zircon-type hafnium orthosilicate, Si on the Hf site adjacent to the H interstitial (Si_Hf–H_i), charge 0, spin 1/2, about C1 symmetry, nucleus: O with 1 Si at 1.61 Å and 1 Hf at 2.05 Å, 2.47 Å from the atom with the most spin by HSE06 hybrid DFT (remark: this charge is never the stable one) => Fermi contact hyperfine coupling a_iso of ¹⁷O -26.5 MHz, ¹⁷O anisotropic HFCC A_aniso (A∥ = A_iso + 2A_aniso) -6.19 MHz, ¹⁷O quadrupolar coupling constant CQ -3.26 MHz, asymmetry parameter η 0.46, atomic spin population (Voronoi partitioning) 0.042 electrons, atomic s spin population ρs (PAW sphere) 0.003 electrons